[transition-state theory on optB88-vdW//r2SCAN+rVV10] amorphous Al2O3 with 7.2 OH per nm², reaction O-H* + MoOCl4 → O-MoOCl3* + HCl at a full inhibitor layer of butylphosphonic acid (bound by BuPO3H2 + OH* → PC4H10O3* + H2O; 5.4 per nm²), less one molecule per cell,, 1.11 nm² cell, gas at 10 Pa (remark: not checked against measurements; from a constrained structure, not a true saddle; one patch of a glass that a learned potential made; the reference layer relaxed to a lower form; the slab has a lower form; the true top may be higher; with estimated vibrations): log10 of the forward rate constant from the adsorbed state (s⁻¹) at 400 °C = -1.9
[transition-state theory on optB88-vdW//r2SCAN+rVV10] pristine Mo(110), reaction Mo(NtBu)2(NMe2)2 → Mo(NtBu)(NMe2)2* + NtBu* (Mo(NtBu)2(NMe2)2 = bis(tert-butylimido)bis(dimethylamido)molybdenum) at a full inhibitor layer of butanal (bound by butanal → C4H7O* + ½ H2; 5.9 per nm²), 1.54 nm² cell, gas at 10 Pa (remark: not checked against measurements; a structure isn't fully relaxed; a surface atom is drawn up, over an unknown barrier; from a constrained structure, not a true saddle; its electronic state is in doubt; the inhibitors move aside, over an unknown barrier; with estimated vibrations): log10 of the forward rate constant from the adsorbed state (s⁻¹) at 250 °C = -46.6
[transition-state theory on optB88-vdW//r2SCAN+rVV10] amorphous SiO2 with a methylated surface, used as a model of SiOCH, having 2.8 Si-CH3 and 1.4 OH per square nanometer, reaction O-H* + SiH2I2 → O-SiHI2* + H2, 1.45 nm² cell, gas at 10 Pa (remark: r2SCAN+rVV10 missed its lab check on sticking probabilities; one patch of a glass that a learned potential made; the slab may have a lower form; with estimated vibrations): log10 of the forward rate constant from the adsorbed state (s⁻¹) at 250 °C = -3.0
[transition-state theory on rev-vdW-DF2//r2SCAN+rVV10] pristine Ru(0001), reaction [C6H5N]H* + Ta(NMe2)5 → [C6H5N]Ta(NMe2)4* + HNMe2 (Ta(NMe2)5 = pentakis(dimethylamido)tantalum) at a full inhibitor layer of aniline (bound by aniline → C6H6N* + ½ H2; 1.9 per nm²), less one molecule per cell,, 1.57 nm² cell, gas at 10 Pa (remark: not checked against measurements; with estimated vibrations): log10 of the forward rate constant from the adsorbed state (s⁻¹) at 250 °C = -0.7
[transition-state theory on optB88-vdW//r2SCAN+rVV10] 2×1 reconstruction of the Si0.5Ge0.5 (100) surface terminated with one hydrogen per dimerized atom, reaction Ru(tmm)(CO)3 → Ru(tmm)(CO)2* + CO (Ru(tmm)(CO)3 = tricarbonyl(trimethylenemethane)ruthenium), 1.22 nm² cell, gas at 10 Pa (remark: r2SCAN+rVV10 missed its lab check on sticking probabilities; one random arrangement of the alloy; with estimated vibrations): log10 of the forward rate constant from the adsorbed state (s⁻¹) at 250 °C = -4.7
[transition-state theory on HSE06-D3(BJ)//r2SCAN+rVV10] amorphous HfO2 with 6.7 OH per nm², reaction O-H* + Hf(NEtMe)4 → O-Hf(NEtMe)3* + HNEtMe (Hf(NEtMe)4 = tetrakis(ethylmethylamido)hafnium) at a full inhibitor layer of acetic acid (bound by AcOH + OH* → C2H3O2* + H2O; 6.7 per nm²), less one molecule per cell,, 1.19 nm² cell, gas at 10 Pa (remark: not checked against measurements; a surface atom is drawn up, over an unknown barrier; crowded by its periodic images; from a constrained structure, not a true saddle; one patch of a glass that a learned potential made; the true top may be higher; with estimated vibrations): log10 of the forward rate constant from the adsorbed state (s⁻¹) at 250 °C = 2.8
[transition-state theory on rev-vdW-DF2//r2SCAN+rVV10] Si(100)-(2×1), with one H on each dimer atom, reaction [C4H9O3P]H* + Ru(EtCp)2 → [C4H9O3P]Ru(EtCp)* + EtCpH (Ru(EtCp)2 = bis(ethylcyclopentadienyl)ruthenium) at a full inhibitor layer of butylphosphonic acid (bound by BuPO3H2 + H* → PC4H10O3* + H2; 5.1 per nm²), 1.18 nm² cell, gas at 10 Pa (remark: not checked against measurements; from a constrained structure, not a true saddle; with estimated vibrations): log10 of the forward rate constant from the adsorbed state (s⁻¹) at 250 °C = -54.5
[transition-state theory on optB88-vdW//r2SCAN+rVV10] hydroxylated m-ZrO2(-111) slab carrying 4.5 bridging OH per nm², reaction O-[C6H11]* + Ru(EtCp)2 → O-Ru(EtCp)* + [C6H11]EtCp* (Ru(EtCp)2 = bis(ethylcyclopentadienyl)ruthenium) at a full inhibitor layer of 3-hexyne (bound by hexyne + H* → C6H11*; 3.0 per nm²), 1.33 nm² cell, gas at 10 Pa (remark: not checked against measurements; from a constrained structure, not a true saddle; with estimated vibrations): log10 of the forward rate constant from the adsorbed state (s⁻¹) at 250 °C = -63.7
[transition-state theory on rev-vdW-DF2//r2SCAN+rVV10] wurtzite CoO(0001) with 5.7 bridging OH per nm² (a model of native cobalt oxide), reaction HfCl4 → HfCl3* + Cl* at a full inhibitor layer of acetic acid (bound by AcOH + OH* → C2H3O2* + H2O; 5.7 per nm²), less one molecule per cell,, 1.40 nm² cell, gas at 10 Pa (remark: not checked against measurements; from a constrained structure, not a true saddle; this method nearly closes the oxide's gap; with estimated vibrations): log10 of the forward rate constant from the adsorbed state (s⁻¹) at 250 °C = 8.3
[transition-state theory on rev-vdW-DF2//r2SCAN+rVV10] pristine W(110), reaction SiH2(NEt2)2 → SiH2(NEt2)* + NEt2* (SiH2(NEt2)2 = bis(diethylamino)silane), 1.13 nm² cell, gas at 10 Pa (remark: this method missed its lab check on sticking probabilities; crowded by its periodic images; with estimated vibrations): log10 of the forward rate constant from the adsorbed state (s⁻¹) at 250 °C = 10.8
[transition-state theory on optB88-vdW//r2SCAN+rVV10] amorphous Si3N4 with 4.3 NH2 and 4.3 NH per nm², reaction Ru(tmm)(CO)3 → Ru(tmm)(CO)2* + CO (Ru(tmm)(CO)3 = tricarbonyl(trimethylenemethane)ruthenium) at a full inhibitor layer of acetylacetone (enol) (bound by Hacac + NH2* → C5H7O2* + NH3; 3.4 per nm²), less one molecule per cell,, 1.16 nm² cell, gas at 10 Pa (remark: not checked against measurements; from a constrained structure, not a true saddle; its edge-sharing tetrahedra may be unusually reactive; one patch of a glass that a learned potential made; the slab has a lower form; with estimated vibrations): log10 of the forward rate constant from the adsorbed state (s⁻¹) at 250 °C = -3.9
[transition-state theory on HSE06-D3(BJ)//r2SCAN+rVV10] Cu2O(100) with bridging OH at an areal density of 5.6/nm², standing in for copper's native oxide, reaction O-H* + Ru(EtCp)(NC4H4) → O-Ru(NC4H4)* + EtCpH (Ru(EtCp)(NC4H4) = (ethylcyclopentadienyl)(pyrrolyl)ruthenium), 1.43 nm² cell, gas at 10 Pa (remark: r2SCAN+rVV10 missed its lab check on sticking probabilities; a lower path may exist; with estimated vibrations): log10 of the forward rate constant from the adsorbed state (s⁻¹) at 250 °C = -10.0
[transition-state theory on rev-vdW-DF2//r2SCAN+rVV10] pristine Cu(111), reaction Zr(NMe2)4 → Zr(NMe2)3* + NMe2* (Zr(NMe2)4 = tetrakis(dimethylamido)zirconium) at a full inhibitor layer of acetylacetone (enol) (bound by Hacac → C5H7O2* + ½ H2; 2.7 per nm²), less one molecule per cell,, 1.48 nm² cell, gas at 10 Pa (remark: not checked against measurements; the inhibitors move aside, over an unknown barrier; with estimated vibrations): log10 of the forward rate constant from the adsorbed state (s⁻¹) at 250 °C = 8.0
[transition-state theory on HSE06-D3(BJ)//r2SCAN+rVV10] amorphous Ta2O5 surface bearing 4.7 OH groups per nm², reaction HfCp(OMe)3 → Hf(C5H5)(OMe)2* + OMe* (HfCp(OMe)3 = (cyclopentadienyl)trimethoxohafnium), 1.27 nm² cell, gas at 10 Pa (remark: r2SCAN+rVV10 missed its lab check on sticking probabilities; crowded by its periodic images; includes a rearrangement of the surface; one patch of a glass that a learned potential made; the saddle may be that of another motion; the slab has a lower form; with estimated vibrations): log10 of the forward rate constant from the adsorbed state (s⁻¹) at 250 °C = 7.9
[transition-state theory on optB88-vdW//r2SCAN+rVV10] bare TiN(100) surface, reaction C6H6 → C6H5* + H* (by C-H scission, with the H going to the surface's N), 1.16 nm² cell, gas at 10 Pa (remark: r2SCAN+rVV10 missed its lab check on sticking probabilities; its electronic state is in doubt; with estimated vibrations): log10 of the forward rate constant from the adsorbed state (s⁻¹) at 250 °C = -1.1
[transition-state theory on HSE06-D3(BJ)//r2SCAN+rVV10] amorphous TiO2 surface bearing 4.1 OH groups per nm², reaction O-H* + Ru(tmm)(CO)3 → O-Ru(CO)3(tmm·H)* (Ru(tmm)(CO)3 = tricarbonyl(trimethylenemethane)ruthenium) at a full inhibitor layer of trimethoxy(propyl)silane (bound by Si(nPr)(OMe)3 + H* → SiC5H13O2* + CH4O; 2.0 per nm²), 1.46 nm² cell, gas at 10 Pa (remark: not checked against measurements; one patch of a glass that a learned potential made; with estimated vibrations): log10 of the forward rate constant from the adsorbed state (s⁻¹) at 250 °C = -8.0